## KNiH₃ (space group P6₃/mmc, No. 194)
r2SCAN results
bulk modulus B_0: 34 GPa

## SrAg6Ge2 (space group P4/mmm)
r2SCAN results
bulk modulus B_0: 78 GPa

## NiPd (space group R3̄m, No. 166)
r2SCAN results
bulk modulus B_0: 185 GPa

## Sc2SiSe (space group Cmcm)
r2SCAN+rVV10 results
bulk modulus B_0: 96 GPa

## BaSrSiO₄ (space group P2₁/m, No. 11)
r2SCAN results
bulk modulus B_0: 58 GPa

## AgMgGaTe₃ (space group Cc, No. 9)
r2SCAN results
bulk modulus B_0: 42 GPa

## TiVC₂ (space group R3̄m, No. 166)
r2SCAN results
bulk modulus B_0: 293 GPa

## Sr₃TiVO₇ (space group I4mm, No. 107)
r2SCAN+U results
bulk modulus B_0: 149 GPa

## alpha-quartz-type BeF₂
r2SCAN results
bulk modulus B_0: 24 GPa
expt.: BeF2 (amorphous): bulk modulus 19 GPa (adiabatic)

## BaGaGe (space group P6₃/mmc, No. 194)
r2SCAN results
bulk modulus B_0: 46 GPa

## BaMoF₇ (space group P2₁/c, No. 14)
r2SCAN+U results
bulk modulus B_0: 24 GPa

## AlVMoO7 (space group Pnma)
r2SCAN+U results
bulk modulus B_0: 88 GPa

## Cs₂CuMnCl₆ (space group C2/m, No. 12)
r2SCAN results
bulk modulus B_0: 16 GPa

## TiV₃O₉ (space group Cc, No. 9)
r2SCAN+U results
bulk modulus B_0: 41 GPa

## ZnAl₄As₄Se (space group Pmn2₁, No. 31)
r2SCAN results
bulk modulus B_0: 73 GPa

## Ca₂Zn₇Al (space group P4̄m2, No. 115)
r2SCAN results
bulk modulus B_0: 64 GPa

## Rb3(CO3)F (space group R-3c)
r2SCAN results
bulk modulus B_0: 29 GPa

## ScNbN₂ (space group R3̄m, No. 166)
r2SCAN results
bulk modulus B_0: 270 GPa

## SmVSb3 (space group Pbcm)
r2SCAN results
bulk modulus B_0: 72 GPa

## Sc2ZrCo (space group Pnma)
r2SCAN results
bulk modulus B_0: 84 GPa

## Nb₃H₂ (space group C2/m, No. 12)
r2SCAN results
bulk modulus B_0: 185 GPa

## Y₃Ni₂Si₂ (space group Immm, No. 71)
r2SCAN results
bulk modulus B_0: 95 GPa

## Ti2NbC3 (space group Pnma)
r2SCAN results
bulk modulus B_0: 281 GPa

## alpha-DyAl₃
r2SCAN results
bulk modulus B_0: 81 GPa

## Hf₅Te₄ (space group I4/m, No. 87)
r2SCAN results
bulk modulus B_0: 83 GPa

## Ta₄Fe₂N (space group Fd3̄m, No. 227)
r2SCAN results
bulk modulus B_0: 240 GPa

## Nb₄GaC₂ (space group Cmcm, No. 63)
r2SCAN results
bulk modulus B_0: 224 GPa

## AgBiS₂ (space group R3̄m, No. 166)
r2SCAN results
bulk modulus B_0: 68 GPa

## HfTi₅N₅ (space group C2/m, No. 12)
r2SCAN results
bulk modulus B_0: 248 GPa

## Sr₃Ga₃NbSi₂O₁₄ (space group P321, No. 150)
r2SCAN results
bulk modulus B_0: 104 GPa

## Au2TiAl (space group Fm-3m)
OFR2 results
bulk modulus B_0: 160 GPa

## ZnTe, no spin
r2SCAN results
bulk modulus B_0: 50 GPa
expt.: ZnTe (cubic ZnS type, F-43m): bulk modulus 51 GPa (mean cation polyhedral modulus, equals crystal's by symmetry)